InGaZnO4 in the amorphous phase, In atom (bonded to 6 O; 2.92 Å from the defect) at interstitial H (charge +1; as a hydroxyl; nearest metals Ga at 2.5 Å, Zn at 2.5 Å, Zn at 2.7 Å, Ga at 2.7 Å and Ga at 2.8 Å)
functional: r2SCAN meta-GGA
remark: such values missed their lab check, which had only other elements; a learned potential made the glass; includes a lasting rearrangement of the glass
nuclear quadrupole interaction constant C_Q(¹¹⁵In): 210 MHz
quadrupolar asymmetry: 0.36